Computed values

According to SOGGA, TiHfTe3 (space group #11) has a N(E) within ~0.4 eV of E_F of 0.663 states/eV per atom. According to OFR2, InAgSe2 (space group #166) has a N(E) within ~0.4 eV of E_F of 0.331 states/eV per atom. According to HSE06 hybrid DFT, tungsten at the titanium position in L12 Rh3Ti (1 in 8) has a N(E) within ~0.4 eV of E_F of 0.493 states/eV per atom. At the optB88-vdW level, cesium at the barium position (12-fold site) in Ti4Ba3O9 (space group #166) (1 in 6) shows a N(E) within ~0.4 eV of E_F of 0.413 states/eV per atom, a spin polarization near the Fermi level of 29.47 %, a total spin magnetic moment of the cell of 6.431 Bohr magnetons and a highest spin moment of any atom of 0.704 Bohr magnetons.